Calculated properties

Within rev-vdW-DF2, W(cyclo[CCHCHCHCHCH])(C6H6) adsorbed on Si-terminated tetragonal WSi2(112) is found to have a nearest surface Si distance from adsorbate W of 2.49 Å, a nearest-neighbor distance from adsorbate W to surface W of 3.16 Å, a nearest surface Si distance from adsorbate C of 2.08 Å, a maximum C-C bond length within the adsorbate of 1.48 Å and a longest W-C bond length in the adsorbate of 2.57 Å.